Calculated properties

- monoclinic La2Mn2Si2C in C2/m, No. 12: r2SCAN meta-GGA occupied Si 3p band centre relative to E_F -2.51 eV, C 2p PDOS per atom integrated over occupied states 3.2, occupied C 2p band centre relative to E_F -3.36 eV
- monoclinic ThPo2Cl2 in C2/m, No. 12: r²SCAN+rVV10 occupied Cl 3p band centre relative to E_F -4.75 eV
- Y4C2As in Cmcm: r2SCAN meta-GGA occupied As 4p band centre relative to E_F -2.94 eV
- orthorhombic CrGa2Sb2 in Ibam, No. 72: r2SCAN meta-GGA occupied Sb 5s band centre relative to E_F -9.48 eV, Sb 5p PDOS per atom integrated over occupied states 3.3, occupied Sb 5p band centre relative to E_F -3.33 eV
- monoclinic Hg3PaCl6 in C2/m, No. 12: r²SCAN+rVV10 occupied Cl 3p band centre relative to E_F -3.60 eV
- monoclinic Ca2YScTe4 in P2/m, No. 10: r²SCAN+rVV10 occupied Te 5p band centre relative to E_F -4.24 eV
- rhombohedral Ag4Sb3Se8 in R-3m, No. 166: r²SCAN+rVV10 occupied Se 4p band centre relative to E_F -2.98 eV
- orthorhombic CoUSe3 in Pnma, No. 62: r2SCAN meta-GGA occupied Se 4p band centre relative to E_F -3.36 eV
- monoclinic Ag2PbOsCl8 in P2/m, No. 10: r²SCAN+rVV10 occupied Os 5d band centre relative to E_F -3.44 eV, Cl 3p PDOS per atom integrated over occupied states 5.4, occupied Cl 3p band centre relative to E_F -3.60 eV
- tetragonal AgGa3Cr8Se16 in P-4m2, No. 115: r2SCAN meta-GGA occupied Cr 3d band centre relative to E_F -3.00 eV, Se 4p PDOS per atom integrated over occupied states 4.6, occupied Se 4p band centre relative to E_F -3.96 eV
- tetragonal USbSe in P4/nmm, No. 129: r²SCAN+rVV10 occupied Sb 5p band centre relative to E_F -3.28 eV, Se 4p PDOS per atom integrated over occupied states 4.4, occupied Se 4p band centre relative to E_F -3.63 eV
- tetragonal Fr2UTe4 in I4/mmm, No. 139: r²SCAN+rVV10 occupied Te 5p band centre relative to E_F -1.70 eV
- monoclinic Hf4V2C3S3 in C2/c, No. 15: r2SCAN meta-GGA occupied S 3p band centre relative to E_F -5.35 eV
- AgSb2TeS3 in R-3m: r²SCAN+rVV10 occupied Te 5s band centre relative to E_F -11.13 eV, Te 5p PDOS per atom integrated over occupied states 4.3, occupied Te 5p band centre relative to E_F -2.53 eV, S 3p PDOS per atom integrated over occupied states 4.7, occupied S 3p band centre relative to E_F -3.30 eV
- CuGa3Cr8Se16 in P-4m2: r2SCAN meta-GGA occupied Cr 3d band centre relative to E_F -3.02 eV, Se 4p PDOS per atom integrated over occupied states 4.6, occupied Se 4p band centre relative to E_F -4.02 eV
- rhombohedral SrIn8Bi6 in R-3, No. 148: r²SCAN+rVV10 occupied Bi 6p band centre relative to E_F -2.85 eV
- tetragonal LaFeNiAs2 in I-4m2, No. 119: r2SCAN meta-GGA occupied Ni 3d band centre relative to E_F -1.94 eV, As 4s PDOS per atom integrated over occupied states 1.6, occupied As 4s band centre relative to E_F -11.78 eV, As 4p PDOS per atom integrated over occupied states 3.8, occupied As 4p band centre relative to E_F -3.98 eV
- monoclinic Ag5BiS6 in C2/m, No. 12: r2SCAN meta-GGA occupied S 3p band centre relative to E_F -3.19 eV
- Y2Sc2CBi2 in I4/mmm: r2SCAN meta-GGA occupied Bi 6s band centre relative to E_F -11.79 eV, Bi 6p PDOS per atom integrated over occupied states 3.9, occupied Bi 6p band centre relative to E_F -3.34 eV
- ScCo2BC in Cmcm: r2SCAN meta-GGA occupied C 2p band centre relative to E_F -4.46 eV
- monoclinic Rb5Ce2Cl12 in C2/m, No. 12: r²SCAN+U occupied Cl 3p band centre relative to E_F -2.02 eV
- Y4SnCSb in Cmcm: r2SCAN meta-GGA occupied C 2p band centre relative to E_F -2.74 eV, Sb 5s PDOS per atom integrated over occupied states 1.5, occupied Sb 5s band centre relative to E_F -10.05 eV, Sb 5p PDOS per atom integrated over occupied states 3.9, occupied Sb 5p band centre relative to E_F -3.29 eV
- tetragonal La2PS in P4/mmm, No. 123: r²SCAN+rVV10 occupied S 3p band centre relative to E_F -4.41 eV
- monoclinic Pa8TiS17 in C2/m, No. 12: r2SCAN meta-GGA occupied S 3p band centre relative to E_F -4.02 eV
- triclinic RbTl2MnI6 in P1, No. 1: r²SCAN+U+rVV10 occupied Mn 3d band centre relative to E_F -4.21 eV, I 5p PDOS per atom integrated over occupied states 5.4, occupied I 5p band centre relative to E_F -1.92 eV
- monoclinic Ce2Mn2C3 in C2/m, No. 12: r2SCAN meta-GGA occupied C 2p band centre relative to E_F -3.53 eV
- TiTaSi2As2 in P4mm: r2SCAN meta-GGA occupied As 4s band centre relative to E_F -11.10 eV, As 4p PDOS per atom integrated over occupied states 3.5, occupied As 4p band centre relative to E_F -3.41 eV
- orthorhombic Y4GeSiC in Cmcm, No. 63: r2SCAN meta-GGA occupied Si 3p band centre relative to E_F -1.92 eV, C 2p PDOS per atom integrated over occupied states 3.3, occupied C 2p band centre relative to E_F -2.40 eV
- CuMgIn2Te4 in I-42m: r²SCAN+rVV10 occupied Te 5s band centre relative to E_F -12.51 eV, Te 5p PDOS per atom integrated over occupied states 4.6, occupied Te 5p band centre relative to E_F -4.06 eV
- monoclinic Tl3Sc2CrTe6 in C2/m, No. 12: r²SCAN+rVV10 occupied Cr 3d band centre relative to E_F -2.63 eV, Te 5s PDOS per atom integrated over occupied states 1.7, occupied Te 5s band centre relative to E_F -11.40 eV, Te 5p PDOS per atom integrated over occupied states 4.6, occupied Te 5p band centre relative to E_F -2.88 eV
- monoclinic Y4CTe in C2/c, No. 15: r2SCAN meta-GGA occupied Te 5p band centre relative to E_F -4.28 eV
- HfZrCSb in P-6m2: r2SCAN meta-GGA occupied Sb 5s band centre relative to E_F -9.94 eV, Sb 5p PDOS per atom integrated over occupied states 3.5, occupied Sb 5p band centre relative to E_F -3.43 eV